r2SCAN predicts that CuNbHfSi2 (C2/m) has a states at Fermi level with spin-orbit coupling of 0.16 per eV per atom and a cohesive energy with spin-orbit coupling of 5.76 eV/atom.
r2SCAN gives Mn3Rh3Pt2 (Cmmm) a bulk modulus of 194 GPa.
r²SCAN+rVV10 gives InCa3Cs4Br12 (Im-3m) a formation energy of -2.0 eV per atom.
r2SCAN gives AgCoRb2H6 (P-3m1) a volume of 15 Å³ per atom.
r2SCAN predicts that AgPd2Se (Cmcm) has a reflectance (450 nm) of 53 %, a reflectance (550 nm) of 52 %, a reflectance (633 nm) of 53 % and a reflectance (650 nm) of 54 %.
r2SCAN predicts that PdRu2Nb (P4/mmm) has a mean Bader charge (Nb) of 1.39 e, a mean Bader charge (Ru) of -0.38 e and a mean Bader charge (Pd) of -0.63 e.
r²SCAN+rVV10 predicts that Ca8AuBi5 (I-4) has a bulk modulus of 38 GPa.
r²SCAN+rVV10 shifted to the HSE06 gap gives GaIF (P-1) a refractive index at long wavelengths of 1.94, an electronic permittivity of 3.78, a refractive index at 589 nm of 2.02, a birefringence at long wavelengths of 0.526, a birefringence at 589 nm of 0.628 and a Abbe number of 16.